Simulation summary

[r²SCAN] NaTl (P63/mmc, no. 194): spectral width of the hyperbolic regime = 0.00 eV, average interband contribution to Im(ε) in the 800–2500 nm range = 43
[r²SCAN] IrPd3Ge4 (Pm, no. 6) (remark: metallic, and in good metals electrons carry most of the heat): ratio of bulk modulus to shear modulus = 2.38, longitudinal sound velocity = 4.75 km s⁻¹, S-wave velocity VS = 2.47 km s⁻¹, average sound velocity = 2.76 km s⁻¹, θD = 327 K, lower limit of lattice thermal conductivity = 0.85 W/(m·K)
[r²SCAN] TaBe (Cmcm, no. 63): bare Drude plasma energy = 5.29 eV, lowest principal unscreened plasma frequency = 4.64 eV, position of the lowest plasmon resonance = 20.39 eV, −ε1/ε2 at 633 nm = 0.17, solar absorptivity of the opaque material = 42 %, daylight transmission at 10 nm thickness = 44 %
[r2SCAN+rVV10] PdSe2Br6 (P-1, no. 2): m* of holes at 22° from the a-axis = 0.84 m0, hole eff. mass (7° from [110]) = 3.4 m0, effective hole mass along a direction tilted 2° from the normal to the a–b plane = 23 m0
[r²SCAN] Rb3RuO3 (Cmcm, no. 63): mean Rb Bader volume = 26.6 Å³, mean Ru Bader volume = 23.6 Å³, mean O Bader volume = 17.8 Å³
[r²SCAN] Mg5Au6Ge (Cmmm, no. 65): real part of the dielectric constant at a wavelength of 633 nm = -24, ε2 at 633 nm = 19
[HSE06] LiAgMgCl4 (Imma, no. 74): computed smallest valence-to-conduction band separation at the same k-point = 4.80 eV, computed E_gap with SO coupling = 4.74 eV
[r2SCAN shifted to the HSE06 gap] CdHf(PO4)2 (C2/m, no. 12): b-axis refractive index at 589 nm = 1.70, refractive index n for 589 nm light polarised at 33° to the c axis = 1.74, n(589 nm) at 30° from the a axis = 1.76
[r²SCAN] La3Nb2N5Se2 (I4/mmm, no. 139): dNN(Nb–N) = 1.95 angstrom, dNN(La–N) = 2.68 angstrom, dNN(Nb–Se) = 2.91 angstrom
[r2SCAN+rVV10] NpP2O6F2 (C2/m): Np 6d PDOS per atom integrated over occupied states = 1.4, barycentre of the filled part of the Np 6d band referenced to the valence band edge Ev = -5.30 eV, Np 5f PDOS per atom integrated over occupied states = 3.7, barycentre of the filled part of the Np 5f band referenced to the valence band edge Ev = -0.98 eV, P 3p PDOS per atom integrated over occupied states = 1.0, barycentre of the filled part of the P 3p band referenced to the valence band edge Ev = -6.58 eV
[r²SCAN] Ca2Fe3B5 (C2, no. 5): formation energy from the elements = -0.18 eV atom⁻¹
[r²SCAN] K2BaSb2O7 (I4/mmm): electron eff. mass (ab plane) = 0.32 m0, electron effective mass along c = 0.95 m0
[r2SCAN+U] CuCo2O4 (I41/amd, no. 141): Cu 3d PDOS per atom integrated over occupied states = 9.2, barycentre of the filled part of the Cu 3d band referenced to the valence band edge Ev = -3.49 eV, Co 3d PDOS per atom integrated over occupied states = 7.2, barycentre of the filled part of the Co 3d band referenced to the valence band edge Ev = -2.09 eV, O 2p PDOS per atom integrated over occupied states = 5.0, barycentre of the filled part of the O 2p band referenced to the valence band edge Ev = -3.68 eV
[r²SCAN] RaSrLaBiO6 (P-1, no. 2): formation energy relative to the convex hull = 25 meV per atom, cohesion energy = 5.20 eV atom⁻¹, density ρ = 7.47 g/cc, ΔHf (incl. SOC) = -2.500 eV atom⁻¹
[r²SCAN] Hf6RhIr5 (C2/m, no. 12): bare Drude plasma energy = 3.47 eV, lowest principal unscreened plasma frequency = 2.33 eV, position of the lowest plasmon resonance = 13.75 eV, solar absorptivity of the opaque material = 46 %, daylight transmission at 10 nm thickness = 23 %, spectral width of the hyperbolic regime = 0.00 eV
[r²SCAN] SrMnPF (P4/nmm, no. 129): formation energy relative to the convex hull = 0.0 meV per atom, cohesion energy = 4.58 eV atom⁻¹, density ρ = 4.37 g/cc
[r²SCAN] La2Ni4AgSn3 (P-4m2, no. 115): density ρ = 8.11 g/cc
[r²SCAN] Ba2Pd8As (Amm2): ρλ along the worst axis = 61.4 ×10⁻¹⁶ Ω m²
[r²SCAN] Hf3Ni2Si4 (C2/m, no. 12): hafnium 5d density of states at the Fermi energy per eV per hafnium atom = 0.56, nickel 3d density of states at the Fermi energy per eV per nickel atom = 0.26, silicon 3p density of states at the Fermi energy per eV per silicon atom = 0.091
[r²SCAN] CaCu5Ga7 (Imm2, no. 44): Ca-site Vzz = -0.47 ×10²¹ V/m², Ca-site field-gradient asymmetry parameter = 0.83, Ca quadrupolar coupling constant CQ (absolute value) = 0.468 MHz, frequency of the uppermost Ca NQR line = 0.093 MHz
[r²SCAN] Pu3Au4Al2 (C2/m, no. 12): computed E_gap with SO coupling = 0.00 eV
[r²SCAN] FrTaB2O6 (Pmn21, no. 31): effective electron mass in the b direction = 0.54 m0, electron effective mass along c = 0.91 m0, me* along a = 1.3 m0
[r²SCAN] Y2Rh5Zn5 (Pmmm, no. 47): spectral width of the hyperbolic regime = 0.00 eV, average interband contribution to Im(ε) in the 800–2500 nm range = 42
[r²SCAN] HfZn3 (P63/mmc, no. 194): CIE 1976 lightness = 79, a* = 0.00, CIE 1976 b* coordinate = 3, chroma (C*ab) = 3
[r2SCAN+rVV10] Rb2NaScBi2 (Ibam, no. 72): Rb-site Vzz = -0.91 ×10²¹ V/m², Rb-site field-gradient asymmetry parameter = 0.81, Rb quadrupolar coupling constant CQ (absolute value) = 2.95 MHz, frequency of the uppermost Rb NQR line = 1.63 MHz, Na-site Vzz = -0.76 ×10²¹ V/m², Na-site field-gradient asymmetry parameter = 0.86
[r²SCAN] delafossite CuTaN2: conduction-band effective mass = 0.42 m0
[r2SCAN+U] BaCuHg2F8 (P-1, no. 2): maximum spin moment within an atomic sphere = 0.78 μ_B
[r2SCAN+rVV10] Nb2Sb2S7 (Imm2, no. 44): Nb 4d PDOS per atom integrated over occupied states = 3.9, Sb 5s PDOS per atom integrated over occupied states = 1.8, barycentre of the filled part of the Sb 5s band referenced to the valence band edge Ev = -9.11 eV, Sb 5p PDOS per atom integrated over occupied states = 2.5, S 3p PDOS per atom integrated over occupied states = 4.4, barycentre of the filled part of the S 3p band referenced to the valence band edge Ev = -3.62 eV
[r2SCAN+U] RbGdMnO3 (Cmcm, no. 63): magnetization M = 0.00 μB per atom
[r²SCAN] ZrRhGe (P-62m): Zr-site Vzz = -3.39 ×10²¹ V/m², Zr-site field-gradient asymmetry parameter = 0.53, Zr quadrupolar coupling constant CQ (absolute value) = 14.4 MHz, frequency of the uppermost Zr NQR line = 4.12 MHz, Ge-site Vzz = 3.27 ×10²¹ V/m², Ge-site field-gradient asymmetry parameter = 0.68
[r2SCAN+U] Co2FeSnO6 (R3, no. 146): formation energy from the elements = -1.52 eV atom⁻¹
[r²SCAN] LaRh2GeN (Cmcm): modulus of rigidity = 58.7 GPa, Young's modulus E = 158 GPa, Poisson ratio = 0.34, density ρ = 8.82 g/cc, bulk modulus = 167 GPa, universal anisotropy index (5G_V/GR + KV/KR − 6) = 0.31